First-principles data

Y3PdAg2 intermetallic (P4/mmm), (110)-oriented surface, slab thickness = 7.5 Å by HSEsol -> DOS within ~0.2 eV of E_F 0.683 states/eV per atom
Sn3Pb3SSe5 (P3m1), neutral antisite Sn on the Se sublattice (site 2 of 5), relative to the pure elements, supercell of 36 atoms by vdW-DF-cx (remark: doubtful: it includes the strain energy of another functional's geometry) -> ΔE_f 2.34 eV
YScCSe (P63mc), neutral Y interstitial, 32-atom cell, from the pure elements by r²SCAN -> ΔE_f 5.39 eV
Rh5GaS8 (rhodium gallium sulfide) (F222), S-site Se (next to 1 Ga and 3 Rh), site fraction 1/16 by GGA-PBEsol -> DOS within ~0.4 eV of E_F 0.428 states/eV per atom
CaMgAu2 intermetallic (P4/mmm) by TM -> DOS within ~0.2 eV of E_F 0.421 states/eV per atom, mean Fermi velocity ⟨v_F⟩ 7.731 10⁵ m/s
In2Te2S3 (C2/m) by r2SCAN+D3(BJ) -> calculated energy band gap 0.69 eV
Ag5Cu4 intermetallic (P31m), (10-10)-oriented surface, slab thickness = 12.4 Å by GGA-PBEsol -> surface energy σ 1.25 J m-2
AuAg4Sn intermetallic (Amm2) by r²SCAN -> ΔH_f 0.02 eV atom⁻¹
ordered TaW0.25Mo0.75 (Pmmm), neutral vacancy on the Mo sublattice (site 2 of 2), relative to the pure elements, supercell of 32 atoms by r²SCAN -> ΔE_f 3.54 eV
tetra-auricupride (CuAu), Au-site Lu, site fraction 1/16 by GGA-PBEsol -> substitution energy -1.03 eV
LaPdZnGa2 (I-4m2) by GGA-PBEsol -> bulk elastic modulus 96 GPa
Ti2W2C3 (titanium tungsten carbide) (R3m), Ti-site Hf (3-fold site), site fraction 1/8 by PET-OMat-S (machine-learned potential) -> substitution energy 0.10 eV
Ag2AsSe3 (Imm2), (010) surface, 18.0 Å film by r2SCAN+D4 -> surface energy σ 0.35 J m-2
BaCa3Se4 (Imma) by PET-OMat-S (machine-learned potential) -> mean atomic volume 29.6 Å³/atom
LaAgGa2Al (I-4m2), (100) surface, 8.5 Å film by HSE -> DOS within ~0.2 eV of E_F 0.335 states/eV per atom
infinite-layer CuCaO2, Cu-site Si, site fraction 1/8 by r²SCAN -> DOS within ~0.4 eV of E_F 0.203 states/eV per atom